DFT results

compound	space group	case	functional	remark	result
GdTi0.75Fe0.25O3	Pnma	random solid solution	r²SCAN+U	-	E_f -3.40 eV per atom
Gd0.75Y1.25WO6	P212121	random solid solution	DFT-HSE06	-	calculated E_gap 4.97 eV
ZnRuO4	P2/c	(110) surface, ending in O over O	DFT-r2SCAN	-	work function Φ 6.34 eV
MgZnSi2As4	I-4	(001) surface, ending in half a plane of MgSi over 2 As, from the bulk band edges	DFT-HSE06	-	electron affinity χ 2.88 eV
(100)-oriented L10 CoNi surface	-	Co-terminated, with Ni beneath	DFT-r2SCAN	-	work function Φ 4.34 eV
CaS4Sc2	Pnma	Ca_Sc, 4c site (0.06, 0.25, 0.39)	r²SCAN with HSE06 band edges	further charges may be stable	transition level ε(-1/0) measured from the VBM 0.11 eV; transition level ε(-1/0) measured down from the CBM 2.16 eV
BaO3Sr2	Immm	-	r²SCAN with HSE06 band edges	only lower bounds	p-type doping limit above the VBM 0.06 eV; n-type doping limit (E_CBM − EF) -0.37 eV
WS2	P-6m2	P on S's site, site 2h at 1/3 2/3 0.08, in the growth that favours it most	r²SCAN+rVV10 with HSE06 band edges	-	ΔHf (EF = E_VBM + Eg/2) 0.52 eV
AlO4V	C2/m	vanadium self-interstitial	r²SCAN with HSE06 band edges	further charges may be stable	transition level ε(+1/+2) measured from the VBM 2.56 eV; transition level ε(+1/+2) measured down from the CBM 1.32 eV; transition level ε(0/+1) measured from the VBM 3.06 eV; transition level ε(0/+1) measured down from the CBM 0.81 eV
(100)-oriented ErPt2Si2 surface	P4/nmm	ErPt2Si2-terminated, with ErPt2Si2 beneath	DFT-r2SCAN	-	surface energy σ 1.42 J/m²
zircon-type AsO4Sc	-	Cl_O	r²SCAN with HSE06 band edges	-	0–0 transition energy for hole capture starting from charge state -1 3.12 eV; lattice relaxation energy for hole capture by the -1 charge state 1.23 eV; avg. phonon energy (h⁺ capture at q = -1) 60 meV; Huang–Rhys factor (lower bound) for hole capture in the -1 charge state 20.6; crossing-point barrier for nonradiative multiphonon hole capture by the center in charge state -1 0.72 eV; free-to-bound emission peak (radiative hole capture, initial q = -1) 1.89 eV
cubic In2S4Zn	-	V_In	r²SCAN with HSE06 band edges	further charges may be stable	no-phonon line energy for electron trapping by the defect in charge state +2 1.69 eV; Franck-Condon shift dFC for capture of an electron by a center of charge +2 0.66 eV; mean energy of the phonons coupled to electron capture by a center of charge +2 28 meV; lower bound on the electron–phonon coupling strength (Huang–Rhys S) for electron capture at defect charge +2 23.7; classical ΔEb for nonradiative electron capture at charge +2 0.41 eV; photoluminescence peak energy for radiative recombination of a conduction-band electron with the defect in charge state +2 1.04 eV